DFT results

compound & space group & theory & remark & mixing energy relative to BaSrTi2O6 and PbSrTi2O6 in the P4/mmm structure [meV/atom] \\
\hline
tetragonal BaPbSr2Ti4O12 & #123 & PBE & doubtful: the cell and its end members may not have kept one structure & 0.096 \\